r2SCAN+rVV10 run on Ba8AuBi5 (I-4) finished: energy separation between the two highest valence bands = 0.01 eV
r2SCAN+rVV10 run on KCdP (P4/nmm) finished: energy separation between the two highest valence bands = 0.00 eV